First-principles data

* GeSSe, two-dimensional structure: revPBE (remark: doubtful) ionization energy 5.99 eV
* ordered In₀.₂₅Ga₀.₇₅Sb (P4̄3m, No. 215): PET-OMat-S+D3(BJ) (machine-learned potential) shear modulus (Hill average) 24.85 GPa, Young's modulus (Hill average) 63.37 GPa, highest zone-centre vibration of the computed cell 211.4 cm⁻¹, energy of mixing from InSb and GaSb in the F-43m structure 12.27 meV/atom, Poisson's ratio (Hill average) 0.275, Vickers hardness (empirical estimate) 3.753 GPa
* w-aluminum nitride(101̄0), film thickness 10.8 Å: PET-MAD-S 1.6 (machine-learned potential) surface energy 2.38 J/m2
* titanium chromium carbide (TiCrC₂) (R3̄m, No. 166), (112̄0)-oriented surface, film thickness 7.3 Å: r²SCAN+rVV10 (remark: doubtful: it includes the strain energy of another functional's geometry) surface energy 3.30 J/m2
* ordered ZnS₀.₅Se₀.₅(101̄0) (P6₃mc, No. 186), film thickness 10.3 Å: DFT (PBE) mean distance to the nearest neighbour 2.337 Å, distance between the film's outermost nuclei 9.284 Å, shortest distance between two atoms 2.185 Å
* In₂AlPAs₂(010) (Cm, No. 8), film thickness 8.4 Å: DFT (PBE) ionization energy 5.20 eV
* ordered CdSe₀.₅S₀.₅(100) (Pmn2₁, No. 31), film thickness 6.4 Å: r2SCAN meta-GGA ionization energy 6.00 eV
* 4H-tin(IV) sulfide (P6₃mc, No. 186), two-dimensional structure, 2 ML: rSCAN ionization energy 7.09 eV; vs lab value: SnS2 (P-3m1): ionisation energy 6.44 eV (single crystal, 300 K, slight surface contamination, possible band bending, XPS)